Computed values

Task: estimate the r²SCAN result for La8Ga2Ge (C2/m, No. 12).
Answer: minimum lanthanum–germanium bond distance d_min 3.11 Å and minimum lanthanum–gallium bond distance d_min 3.22 Å

Q: What does r2SCAN+U give for GaAl2VO6 (R3, No. 146)?
A: The minimum aluminum–oxygen bond distance d_min is 1.85 Å, the minimum gallium–oxygen bond distance d_min is 1.93 Å and the minimum vanadium–oxygen bond distance d_min is 1.97 Å.

Task: estimate the r2SCAN+U+rVV10 result for TlSrMnCl6 (P-3, No. 147).
Answer: minimum manganese–chlorine bond distance d_min 2.39 Å, minimum thallium–chlorine bond distance d_min 2.63 Å and minimum strontium–chlorine bond distance d_min 2.83 Å

Q: What does r²SCAN give for Sr2ZnRhO6 (P21/c)?
A: The minimum rhodium–oxygen bond distance d_min is 1.93 Å, the minimum zinc–oxygen bond distance d_min is 2.05 Å and the minimum strontium–oxygen bond distance d_min is 2.52 Å.

Q: What does r²SCAN give for Ba4Sr15La (P4/mmm, No. 123)?
A: The minimum strontium–lanthanum bond distance d_min is 4.05 Å, the nearest-neighbour spacing d(Sr–Sr) is 4.05 Å and the minimum barium–strontium bond distance d_min is 4.20 Å.

Q: What does r²SCAN give for Ti3TaC2 (R-3m)?
A: The minimum titanium–carbon bond distance d_min is 2.11 Å and the minimum tantalum–carbon bond distance d_min is 2.12 Å.

Task: estimate the r²SCAN result for CaMg8Zn4 (I4/mmm, No. 139).
Answer: nearest-neighbour spacing d(Zn–Zn) 2.75 Å, minimum magnesium–zinc bond distance d_min 2.83 Å and minimum calcium–magnesium bond distance d_min 3.39 Å

Q: What does r²SCAN give for Fe2Pd5Cu (I4/mmm, No. 139)?
A: The minimum iron–palladium bond distance d_min is 2.68 Å, the minimum palladium–copper bond distance d_min is 2.68 Å and the nearest-neighbour spacing d(Pd–Pd) is 2.68 Å.